Simulation summary

Mg2Zn3CdSe4Te2 (space group P1, no. 1); sX-LDA (remark: doubtful: it includes the strain energy of another functional's geometry); ΔH_mix relative to MgZn2Se2Te (Cm) and MgCd2Se2Te (Cm): 0.676 meV per atom
MgZnCdSe2Te (space group P1, no. 1); optB88-vdW (remark: doubtful: it includes the strain energy of another functional's geometry); ΔH_mix relative to MgZn2Se2Te (Cm) and MgCd2Se2Te (Cm): 1.347 meV per atom